Calculated properties

amorphous Hf0.73Al0.27O1.427N0.292 / r2SCAN+rVV10 (remark: a learned potential made the glass) / ρ: 8.492 g/cm³ / tensile modulus: 159 GPa / mean cation coordination number: 5.89 / average bond length: 2.061 Å / per-atom formation energy: -3.24 eV per atom
amorphous Si0.92B0.08O0.28N1.12 / r2SCAN with HSE06's shift (remark: a learned potential made the glass) / theoretical Tauc optical gap: 4.75 eV / n at 633 nm: 1.919